First-principles data

Crystal, Space group, Functional, Result
rhombohedral Ta2Mn3Co, "R-3m, no. 166", r2SCAN, N(E_F) including spin-orbit coupling 0.48 per eV per atom; E_coh (SOC) 5.01 eV atom⁻¹
hexagonal LaNi5Sn, "P6_3/mmc, no. 194", r2SCAN, N(E_F) including spin-orbit coupling 0.70 per eV per atom
Sc2RuIr3Si4, P-4m2, r2SCAN, N(E_F) including spin-orbit coupling 0.49 per eV per atom; E_coh (SOC) 6.16 eV atom⁻¹
tetragonal Y2Zr2GaSb, "I4mm, no. 107", r2SCAN, N(E_F) including spin-orbit coupling 0.85 per eV per atom